First-principles data

When a shorted capacitor of polar (Pca21) ZrO2 (001) on Ti-ended TiN(111) and under Mo(110) (8 cation planes thick, rock-salt TiN and bcc Mo strained to fit the film, abrupt single-domain model, polarization counted from cubic fluorite, polarized away from the top interface) is calculated with r2SCAN+rVV10 (remark: not checked against measurements), the out-of-plane strain in the film's middle (relative to the bulk at the same in-plane lattice) is 0.3 % and the mean out-of-plane polar cation-anion offset in the bulk is 0.29 Å.